First-principles data

formula & case & theory & remark & result \\
\hline
a bilayer of H-WSTe (Te-W-S from the bottom) on H-WSTe (S-W-Te from the bottom) in AbA CbC stacking & sites lettered from the bottom, anions in capitals & rev-vdW-DF2 with spin-orbit coupling & not checked against measurements & E$_v$(Γ) vs. top-surface vacuum level -5.892 eV; wavefunction weight on layer 1 from the bottom at the valence band edge E$_v$ 50 %; wavefunction weight on layer 2 from the bottom at the valence band edge E$_v$ 50 %; conduction band minimum at 0.59 of the way along Γ–K relative to the top vacuum level -4.841 eV; layer-projected weight of the conduction band minimum (CBM) on layer 1 from the bottom 50 %; layer-projected weight of the conduction band minimum (CBM) on layer 2 from the bottom 50 % \\
SnS-type SnGeSeTe monolayer with Ge and Se on top and Sn and Te on the bottom & structure relaxed starting from a polar configuration & DFT-LDA & not checked against measurements; another form is lower than the polar one & valence band maximum with respect to the top-surface vacuum level -4.536 eV; conduction-band minimum (CBM) measured from the upper-surface vacuum level -3.870 eV \\